{"compound": "MgCdSi₂As₄", "space_group": "I4̄", "system": "T = 600 K", "method": "r2SCAN", "lattice thermal conductivity (a) [W/(m K)]": 4.7, "lattice thermal conductivity (b) [W/(m K)]": 4.7, "lattice thermal conductivity (c) [W/(m K)]": 4.3}
{"compound": "Cs2IrTe3O12", "space_group": "C2/m", "system": "at 600 K", "method": "r2SCAN", "lattice thermal conductivity [W/(m K)]": 1.8, "isotopically pure lattice thermal conductivity [W/(m K)]": 1.8, "lattice thermal conductivity in 100 nm grains [W/(m K)]": 1.5, "lattice thermal diffusivity [mm²/s]": 0.70, "isochoric heat capacity [MJ/(m³ K)]": 2.61, "heat capacity weighted anharmonic linewidth percent of frequency": 5.3}
{"compound": "Sr₄SnSe₅", "space_group": "I4", "system": "T = 300 K", "method": "r2SCAN+rVV10", "lattice thermal conductivity (a) [W/(m K)]": 3.0, "lattice thermal conductivity (b) [W/(m K)]": 3.0, "lattice thermal conductivity (c) [W/(m K)]": 3.0}
{"compound": "Ba₂MgSnS₅", "space_group": "Cmc2₁", "system": "T = 300 K", "method": "r2SCAN+rVV10", "lattice thermal conductivity (a) [W/(m K)]": 1.7, "lattice thermal conductivity (b) [W/(m K)]": 0.62, "lattice thermal conductivity (c) [W/(m K)]": 0.74}